gas-phase dissociation IrCp(SMe2) → IrCp + Me2S by r2SCAN-D4//ωB97X-D3(BJ) (remark: not checked against measurements; a ground state's spin is unsure) => ΔE_diss(0 K) 2.28 eV